HSE predicts that In2S3 (Fddd, #70) has a calculated E_gap of 1.93 eV. In the lab, In2S3 (β, I41/amd) shows a band gap of 2.0 eV (direct).
r²SCAN predicts that a H-for-O substitution (site 2 of 3) in Al4CO4 (Cmc2_1, #36) (1 in 16) has a net μ_spin per cell of 1 μ_B and a largest on-site spin moment of 0.081 μ_B.
r²SCAN+D3(BJ)-ATM gives Mg2Cd2Se3Te(11-20) surface (R3m, #160) (8.7 Å film) an E_vac − E_VBM of 5.88 eV.
EV93 gives ScRhGe (Pnma, #62) a density of states within about 0.4 eV of the Fermi energy of 0.482 states/eV per atom.
r²SCAN+SOC predicts that a neutral Pt interstitial in La2ScPt3Si4 (P-4m2) (30-atom cell) has a density of states within about 0.4 eV of the Fermi energy of 0.389 states/eV per atom.
HSE predicts that an As-for-Se substitution in RbNa2TaSe4 (I-42m, #121) (1 in 16) (remark: doubtful: it includes the strain energy of another functional's geometry) has a substitutional energy of 2.64 eV.
r²SCAN predicts that rocksalt SrPo(110) surface (11.9 Å film) has a surface energy per unit area of 0.60 J m-2.
GGA-PBEsol predicts that MgCd3SSe3(010) surface (Cm, #8) (6.4 Å film) has an electron affinity (EA) of 3.91 eV.
r²SCAN+rVV10 gives a Ni-for-W substitution in cubic WO3 (1 in 8) a substitutional energy of 10.80 eV.
BLYP gives the (110) surface of Ba2CaTeO6 (Fm-3m) (11.8 Å film) (remark: doubtful: it includes the strain energy of another functional's geometry) a surface energy per unit area of 0.98 J m-2.
r²SCAN+D3(BJ) predicts that ZrPtS3Te (P3m1, #156) has an a of 3.718 Å, a length of lattice vector c of 11.44 Å, a volumetric mass density of 6.184 g cm⁻³, a mean NN distance of 2.541 Å and an average bond length from Te to its 3 closest atoms of 2.600 Å.
rVV10 gives As substituting for Te (site 2 of 6) in BiSb2GaTe6 (P1) (1 in 18) (remark: doubtful: the cells may differ in a second way, such as a distortion that only some of them made, so their differences needn't come from the stated change) an a of 4.337 Å, a cell parameter along the b axis of 7.540 Å, a length of lattice vector c of 10.51 Å, a mean dopant–nearest-neighbour distance of 2.516 Å and a relative change in mean atomic volume of -0.005 %.